First-principles data

## Cu (Fm3̄m), N-S pair (interstitial N and S on Cu's site), supercell of 108 sites, pair distance 3.97 Å, 1 shared host neighbour, N with 6 neighbouring Cu
RPBE on rescaled r2SCAN geometries results
remark: not checked against measurements; may not be converged with the k-mesh
binding energy (positive if they attract): -0.023 eV